Calculated properties

With r²SCAN+U, we obtain for a double perovskite Ca2CrTaO6(0 0 1) slab an adsorption energy of atomic hydrogen on a surface anion of -0.18 eV.